First-principles data

formula	system	functional	remark	log₁₀(k/s⁻¹) at 200 °C	log₁₀(k/s⁻¹) at 300 °C	log₁₀(k/s⁻¹) at 400 °C
N migration (inward) at TaSi<sub>2</sub>(10-12) (Si termination)	initial state: most stable surface site, final state: most stable subsurface site down to 2.15 Å, moving atom: the most weakly adsorbed of 5 N per cell (4.9 nm⁻²), others remain adsorbed	BEEF-vdW + harmonic transition-state theory on rescaled rev-vdW-DF2 geometries and vibrations	not checked against measurements	3.1	4.9	6.1